1. gaseous Ti(OMe)4(NHMe2), name: (dimethylamine)tetramethoxotitanium: ωB97X-D3(BJ) shortest central atom–ligand distance d(Ti–O) 1.820 angstrom, maximum centre-to-ligand Ti–O distance 1.833 angstrom, Ti–N interatomic distance 2.324 angstrom, minimum bond angle θ(N–Ti–O) 83 deg, largest N–Ti–O bond angle 179 deg, smallest angle subtended at titanium by two bonded oxygen atoms 95 deg